DFT results

SrRhAs2 (Imm2, orthorhombic) was studied in r²SCAN, where its atomic volume equals 22.2 A^3/atom.
Rb2MnCrS4 (Fddd, orthorhombic) was studied in r2SCAN+rVV10 shifted to the HSE06 gap, where its index of refraction for a-polarized light (589 nm) equals 2.60, its refractive index at 589 nm for light polarized along b equals 2.31 and its refractive index for 589 nm light polarised parallel to the c-axis equals 2.21.